crystal; symmetry; case; method; remark; result
gallium interstitial in amorphous LaAlO3; -; defect charge +3, energetically preferred site of each cell, arithmetic mean over cells; DFT-r2SCAN; "this method missed its lab check; a learned potential made the glass"; minimum interatomic distance to Ga 1.87 Å
W; Im-3m; Ga on W's site at the ⟨100⟩ edge dislocation, Burgers vector ⟨100⟩, line along ⟨011⟩, glide plane (011), one defect per 8.9 Å of line; DFT-PBEsol; -; "Ga nearest-neighbour distance at the dislocation core 2.53 Å; Löwdin charge on Ga at the dislocation core -0.84 e; separation between the most favourable binding site and the centre of the dislocation core 1.6 Å; ΔV/V (Voronoi) of its most favorable site in the clean core -5.7 %"